Formula & System & Method & Remark & Result \\
\hline
silicon (001) (clean, 2x1 reconstruction) & band of the scissor of AsH2 bonded to Si (one mode per cell) at the reacting site after the step AsH3(g) → AsH2* + H* (at the two atoms of one dimer (bare Si and bare Sn)), computational cell 2.4 nm² in area & PBEsol & the product may have lower forms & harmonic wavenumber 921 cm-1 \\
α-cristobalite SiO2(101) with a single-silanol density of 4.9 nm⁻² & band of the torsion of NH2 bonded to Hf (mixed with the bend of OH bonded to Hf and Si; one mode per cell) at the reacting site after the step O-HfBr3* + NH3 → O-HfBr2(NH2)* + HBr (earlier: HfBr4 binds at O-H and loses Br as HBr), computational cell 1.6 nm² in area & HSE06-D3(BJ) & such values missed their lab check in r2SCAN+rVV10; the product may have lower forms; less sure, as it couples to atoms that were held & harmonic wavenumber 427 cm-1 \\
amorphous InGaZnO4 with 6.9 OH per nm² & band of the Si-O stretch of O bonded to Ga and Si (mixed with the Ga-O stretch of O bonded to Ga and Si; 2 modes per cell) at the reacting site after the step O-H* + O-SiMe2(NMe2)* → (O)2SiMe2* + HNMe2 (earlier: SiMe2(NMe2)2 binds at O-H and loses NMe2 as HNMe2), 1.2 nm² cell & r2SCAN+rVV10 & such values missed their lab check in r2SCAN+rVV10; one small patch, and a learned potential made the glass; the product may have lower forms & harmonic wavenumber (intensity-weighted mean) 955 cm-1; harmonic wavenumber with D in place of H 950 cm-1 \\
GaN & B–vacancy complex (B_Ga–V_N), charge +1, C3v symmetry, local vibrational mode: the highest of 5, 2-fold degenerate & RPBE at r2SCAN's lattice & - & harmonic wavenumber 955 cm-1 \\
adsorbate-free Ge(100) with tilted dimers in a p(2×2) arrangement & band of the rock of CH3 bonded to C (mixed with the rock of CH3 bonded to N; C-C stretch of CH3 bonded to C; the highest in wavenumber of 3 such; 5 modes per cell) at the reacting site after the step Hf(NEtMe)4 → Hf(NEtMe)3* + NEtMe*, computational cell 1.3 nm² in area & rev-vdW-DF2 & the product may have lower forms & harmonic wavenumber (intensity-weighted mean) 1037 cm-1 \\
argutite (GeO2) & F–N complex (F_O–N_O), charge 0, C2v symmetry, local vibrational mode: the 2nd highest of 2 & PBEsol at r2SCAN's lattice & its lab check passed, but had no case like this; may lie within the host's longitudinal optical band & harmonic wavenumber 879 cm-1 \\
uncovered (111) face of iridium & band of the symmetric Si-C stretch of CH3 bonded to Si (one mode per cell) at the reacting site after the step SiMe3* → SiMe2* + Me* (earlier: SiMe3(NMe2) dissociates at its bond to NMe2), computational cell 1.0 nm² in area & rev-vdW-DF2 & such values missed their lab check in r2SCAN+rVV10; the product may have lower forms & harmonic wavenumber 648 cm-1 \\
β-Si3N4(0001) with NH2 and NH coverages of 6.0 and 6.0 nm⁻² & band of the antisymmetric Si-N stretch of NH bonded to two Si (3 modes per cell) at the reacting site before the step N-H* + HfI4 → N-HfI3* + HI, computational cell 1.5 nm² in area & PBEsol & such values missed their lab check in r2SCAN+rVV10; less sure, as it couples to atoms that were held & harmonic wavenumber (intensity-weighted mean) 934 cm-1 \\
OH-covered monoclinic HfO2(-111) (2.3 terminal OH nm⁻², 2.3 bridging OH nm⁻²) & band of the antisymmetric C-H stretch of CH2 bonded to two C (mixed with the antisymmetric C-H stretch of CH2 bonded to C and Si; one mode per cell) at the reacting site after the step O-H* + Si(nPr)Cl3 → O-Si(nPr)Cl2* + HCl, computational cell 1.3 nm² in area & rev-vdW-DF2 & such values missed their lab check in r2SCAN+rVV10; the product may have lower forms & harmonic wavenumber 2956 cm-1 \\
(3 OH + H2O)/AlN(0001) with one adsorbate atop every surface Al & band of the Al-O stretch of OH bonded to Al (mixed with the bend of OH bonded to Al; motion of the slab's own bonds; the higher in wavenumber of 2 such; 2 modes per cell), computational cell 1.0 nm² in area & PBEsol & the slab has an unscreened polarization field & harmonic wavenumber (intensity-weighted mean) 774 cm-1 \\
C-type Y2O3 & Al–O complex (Al_Y–O_i), charge +2, C1 symmetry, local vibrational mode: the 2nd highest of 3 & r2SCAN & its lab check passed, but had no case like this & harmonic wavenumber 680 cm-1; harmonic wavenumber (¹⁸O in place of ¹⁶O at the defect's O) 671 cm-1 \\
beta-Ga2O3 & Be–C complex (Be_Ga–C_O), charge +1, at a 4-fold site of Ga, 4-fold site of Ga and a 3-fold site of O, C1 symmetry, local vibrational mode: the 2nd highest of 3, shared by the defect's Be and C & RPBE at r2SCAN's lattice & its lab check passed, but had no case like this & harmonic wavenumber 1083 cm-1 \\